Calculated properties

Compound & Space group & Theory & Result \\
\hline
Y3Rh3Ga8 & Immm & DFT-r2SCAN & density 7.54 g/cc; energy above the convex hull of competing phases 43 meV per atom; cohesive energy 4.45 eV/atom; D(E$_F$) 0.51 per eV per atom \\
hafnium niobium carbide (HfNb$_3$C$_4$) & Pm$\bar{3}$m & DFT-r2SCAN & density 9.10 g/cc; energy above the convex hull of competing phases 13 meV per atom; cohesive energy 7.76 eV/atom; D(E$_F$) 0.31 per eV per atom \\
MnNiAl & P63/mmc & DFT-r2SCAN & density 6.01 g/cc; energy above the convex hull of competing phases 25 meV per atom; cohesive energy 4.26 eV/atom; D(E$_F$) 0.41 per eV per atom \\
potassium indium selenide (KInSe$_2$) & I$\bar{4}$2d & r2SCAN+rVV10 & density 4.11 g/cc; energy above the convex hull of competing phases 52 meV per atom; cohesive energy 3.30 eV/atom \\